With r2SCAN+rVV10, we obtain for LaMgSb2 [P4/nmm] a mass density of 6.06 g/cm^3, an E_hull (compound itself excluded from the hull) of 62 meV atom⁻¹, an E_coh of 3.82 eV atom⁻¹ and a DOS at EF of 0.38 per eV per atom.
With r2SCAN, we obtain for NbMoAs2S4 [R3m] a mass density of 4.56 g/cm^3, an E_hull (compound itself excluded from the hull) of 51 meV atom⁻¹, an E_coh of 4.47 eV atom⁻¹ and a DOS at EF of 0.30 per eV per atom.
Calculations on cubic double perovskite Ba2ZnWO6 with r2SCAN yield a mass density of 7.67 g/cm^3, an E_hull (compound itself excluded from the hull) of -17 meV atom⁻¹ and an E_coh of 5.76 eV atom⁻¹.
With r2SCAN+rVV10, we obtain for Y2S3 [Pnma] a mass density of 4.25 g/cm^3, an E_hull (compound itself excluded from the hull) of -39 meV atom⁻¹ and an E_coh of 6.01 eV atom⁻¹. Experiment gives Y2S3 (P21/m) a cohesive energy of 5.91 eV per atom (heats of formation). Experiment gives Y2S3 (monoclinic, P21/m) a density of 3.91 g/cm³.
With r2SCAN, we obtain for Zr3Te [I-4] a mass density of 7.25 g/cm^3, an E_hull (compound itself excluded from the hull) of -20 meV atom⁻¹, an E_coh of 5.41 eV atom⁻¹ and a DOS at EF of 0.70 per eV per atom.
With r2SCAN+rVV10, we obtain for ThIr2H2 [P6/mmm] a mass density of 15.64 g/cm^3, an E_hull (compound itself excluded from the hull) of 46 meV atom⁻¹, an E_coh of 5.82 eV atom⁻¹ and a DOS at EF of 0.30 per eV per atom.
Calculations on rock-salt ScAs [Fm-3m] with PBE yield a mass density of 4.83 g/cm^3, an E_hull (compound itself excluded from the hull) of -403 meV atom⁻¹, an E_coh of 4.93 eV atom⁻¹ and a DOS at EF of 0.14 per eV per atom. In the lab, it shows a cohesive energy of 227 kcal/mol (six-coordinate structure).
With r2SCAN+rVV10, we obtain for LiCu2VSe4 [P-42m] a mass density of 4.52 g/cm^3, an E_hull (compound itself excluded from the hull) of 20 meV atom⁻¹ and an E_coh of 3.92 eV atom⁻¹.
With B3LYP, we obtain for ScCuSn [F-43m] a mass density of 6.10 g/cm^3.
Calculations on CrWO6 [P21] with r2SCAN+rVV10 yield a mass density of 5.42 g/cm^3, an E_hull (compound itself excluded from the hull) of 63 meV atom⁻¹ and an E_coh of 5.61 eV atom⁻¹.
Calculations on UFe2Ge2 [I4/mmm] with r2SCAN yield a mass density of 9.68 g/cm^3, an E_hull (compound itself excluded from the hull) of -25 meV atom⁻¹, an E_coh of 4.78 eV atom⁻¹ and a DOS at EF of 0.59 per eV per atom.
Calculations on LiZnTa4O12 [Cmmm] with r2SCAN yield a mass density of 7.92 g/cm^3, an E_hull (compound itself excluded from the hull) of 80 meV atom⁻¹, an E_coh of 6.57 eV atom⁻¹ and a DOS at EF of 0.42 per eV per atom.
Calculations on ZrTe [P-6m2] with r2SCAN+rVV10 yield a mass density of 7.57 g/cm^3, an E_hull (compound itself excluded from the hull) of -52 meV atom⁻¹, an E_coh of 5.32 eV atom⁻¹ and a DOS at EF of 0.12 per eV per atom.
Calculations on YNiBi [P4/nmm] with r2SCAN+rVV10 yield a mass density of 8.97 g/cm^3, an E_coh of 4.55 eV atom⁻¹ and a DOS at EF of 0.256 per eV per atom.
Calculations on ferrielectric CuInP2S6 with r2SCAN yield a mass density of 3.46 g/cm^3 and an E_coh of 3.49 eV atom⁻¹.
With r2SCAN+rVV10, we obtain for CsNO2 [Cm] a mass density of 3.32 g/cm^3, an E_hull (compound itself excluded from the hull) of 32 meV atom⁻¹ and an E_coh of 3.84 eV atom⁻¹. As measured, CsNO2 (cubic, Pm-3m) has a density of 3.5 g/cm³.